First-principles data

PBEsol predicts that a neutral Si vacancy in SrSiO3 in Pm-3m (40-atom cell) (remark: doubtful: the moment doesn't fit the electron count, so bands are partly filled on this k-mesh) has a net spin moment of the cell of 2.666 μB and a largest spin moment on one atom of 0.165 μB.